Task: estimate the r2SCAN+rVV10 result for the reaction HBr(g) → HBr(surface, split or whole) on initially bare (110)-oriented rutile SnO₂ after a surface uptake of 0.8 × 10¹⁴ HBr/cm² (periodic surface cell, 1.29 nm² in area) (remark: not checked against measurements; sensitive to the slab's thickness).
Answer: mean reaction energy (from zero up to this coverage) -2.61 eV

Task: estimate the RPBE//r2SCAN+rVV10 result for the reaction 1/2 F2(g) → F(surface) on palladium (111) surface, bare before adsorption, with 7.6 × 10¹⁴ F atoms/cm² adsorbed (periodic surface cell, 0.79 nm² in area) (remark: r2SCAN+rVV10 missed its lab check; a rebuilt layer, which a real surface needn't reach; its electronic state is in doubt; r2SCAN+rVV10's magnetism here may be an artefact).
Answer: mean reaction energy (from zero up to this coverage) -1.75 eV and mean reaction energy (from 5.1 per nm² up to this coverage) -1.76 eV

Q: What does RPBE//r2SCAN+rVV10 give for the reaction 1/2 F2(g) → F(surface) on silver (111) surface, bare before adsorption, with 10.4 × 10¹⁴ F atoms/cm² adsorbed (periodic surface cell, 0.86 nm² in area) (remark: r2SCAN+rVV10 missed its lab check; a rebuilt layer, which a real surface needn't reach)?
A: The mean reaction energy (from zero up to this coverage) is -1.99 eV and the mean reaction energy (from 7.0 per nm² up to this coverage) is -1.84 eV.

Q: What does r2SCAN+rVV10 give for the reaction HBr(g) → HBr(surface, split or whole) on initially bare GaN(10-10), after adsorbing 3.0 HBr per nm² (0.99 nm² cell) (remark: not checked against measurements)?
A: The mean reaction energy (from zero up to this coverage) is -3.35 eV and the mean reaction energy (from 2.0 per nm² up to this coverage) is -3.11 eV.

Q: What does (RPA+rSE)@PBEsol//r2SCAN+rVV10 give for the reaction H(surface) + HI(g) → I(surface) + H2(g) on 4H-SiC(0001) with each top Si singly capped by H, 9.2 H per nm² of which are replaced by I (periodic surface cell, 0.98 nm² in area) (remark: r2SCAN+rVV10 missed its lab check on metals; a rebuilt layer, which a real surface needn't reach; on the hexagonally stacked one of this polytype's two terraces)?
A: The mean reaction energy (from zero up to this coverage) is 0.18 eV.

Q: What does RPBE//r2SCAN+rVV10 give for the reaction H2O(g) → O(surface) + H2(g) on Ge(111), with one H on each top Ge atom, after adsorbing 7.2 O per nm² (1.25 nm² cell) (remark: r2SCAN+rVV10 missed its lab check on metals)?
A: The mean reaction energy (from zero up to this coverage) is 0.06 eV.

Task: estimate the r2SCAN+rVV10 result for the reaction F(g) → F(surface) on initially bare cubic TaN(100), after adsorbing 7.8 F per nm² (0.77 nm² cell) (remark: not checked against measurements; r2SCAN+rVV10's magnetism here may be an artefact; the starting surface has a lower form).
Answer: mean reaction energy (from zero up to this coverage) -5.64 eV

Task: estimate the r2SCAN+rVV10 result for the reaction HCl(g) → HCl(surface, split or whole) on diamond(100)-(2×1):H (one H on each dimer atom) with 4.0 HCl/nm² adsorbed (periodic surface cell, 1.01 nm² in area) (remark: this method missed its lab check on metals; a rebuilt layer, which a real surface needn't reach).
Answer: mean reaction energy (from zero up to this coverage) 0.02 eV and mean reaction energy (from 3.0 per nm² up to this coverage) -0.27 eV

Task: estimate the rev-vdW-DF2//r2SCAN+rVV10 result for the reaction HCl(g) → Cl(surface) + 1/2 H2(g) on Cl/AlN(10-10) with 8.6 Cl atoms nm⁻² adsorbed on the originally clean surface (periodic surface cell, 0.93 nm² in area) (remark: not checked against measurements; a rebuilt layer, which a real surface needn't reach).
Answer: mean reaction energy (from zero up to this coverage) -0.94 eV

Task: estimate the r2SCAN+rVV10 result for the reaction H2O(g) → O(surface) + H2(g) on O/Si₀.₅Ge₀.₅(100)-p(2×2) (buckled dimers) at 1.6 O nm⁻², from the clean surface (periodic surface cell, 1.23 nm² in area) (remark: this method missed its lab check on metals; a rebuilt layer, which a real surface needn't reach; one random arrangement of the alloy).
Answer: mean reaction energy (from zero up to this coverage) -1.41 eV

Q: What does (RPA+rSE)@PBEsol//r2SCAN+rVV10 give for the reaction H2O(g) → O(surface) + H2(g) on initially bare GaAs(110), after adsorbing 13.3 O per nm² (1.35 nm² cell) (remark: r2SCAN+rVV10 missed its lab check on metals; a rebuilt layer, which a real surface needn't reach)?
A: The mean reaction energy (from zero up to this coverage) is -0.39 eV.

Q: What does RPBE//r2SCAN+rVV10 give for the reaction O(surface) + 1/2 S2(g) → S(surface) + 1/2 O2(g) on bixbyite Y₂O₃(111), initially bare, in which S has replaced 9.3 O nm⁻² (periodic surface cell, 1.94 nm² in area) (remark: not checked against measurements; a rebuilt layer, which a real surface needn't reach)?
A: The mean reaction energy (from zero up to this coverage) is 1.86 eV.